Calculated properties

PBE gives Sn3Ge8Si3 (No. 8) (uniaxially strained by +2.25% along [001]) a volume of 25.7 Å3/atom.

MACE-MPA-0 (machine-learned potential) predicts that FePtNi6 (No. 123) (uniaxially strained by +1% along [110]) has a volume of 11.8 Å3/atom.

PBEsol gives FeNi3B2 (No. 42) (remark: not the ground state) a volume of 8.5 Å3/atom.

SevenNet-l3i5 (machine-learned potential) predicts that MgCd2Se3 (No. 44) has a volume of 28.9 Å3/atom.